First-principles data

the (112̄0) rhombohedral lead cadmium telluride Pb₃CdTe₄ surface (space group R3̄m) (4.5 Å thin film) was studied in DFT-PBEsol, where its electron affinity equals 3.80 eV.
N substituting for O in rutile RuO₂ (on 1 of 16 sublattice sites) was studied in DFT-r2SCAN, where its lattice constant a equals 4.520 Å, its lattice constant c equals 3.072 Å, its mean distance from the doped site to its 3 nearest neighbours equals 1.891 Å and its change in volume per atom equals 0.345 %.
Within DFT-PBEsol, a neutral Sb vacancy in hexagonal strontium calcium antimonide Sr₃Ca₂Sb₃ (space group P6₃/mcm) (32-site supercell) is found to have a density of states within about 0.4 eV of the Fermi level of 0.455 states/eV per atom.
A neutral S antisite on the Te site (site 4 of 4) in monoclinic Hf₄SSe₃Te₄ (space group Pm) (24-site supercell, all Δμ = 0 relative to the elemental phases) was studied in SevenNet-0+D3(BJ) (machine-learned potential), where its defect formation energy equals -1.19 eV.
the (010) orthorhombic mercury zinc sulfide HgZnS₂ surface (space group Pmc2₁) (6.9 Å thin film) was studied in r²SCAN+D3(BJ)-ATM, where its calculated smallest direct gap equals 1.666 eV.
orthorhombic Rb₄I₃BrF₄ (space group Amm2) was studied in DFT-PBEsol, where its mean electron mass equals 0.77 m_e.
Within DFT-r2SCAN, the (110) monoclinic Ba-Sr-Zn compound BaSr₃Zn₂ surface (space group C2/m) (4.3 Å thin film) is found to have a surface energy of 0.47 J/m2.
the (100) tetragonal Pt-Au-Cu-In compound PtAuCuIn surface (space group I4̄m2) (9.9 Å thin film) was studied in DFT-HSE06 (remark: doubtful: it includes the strain energy of another functional's geometry), where its surface energy equals 1.23 J/m2.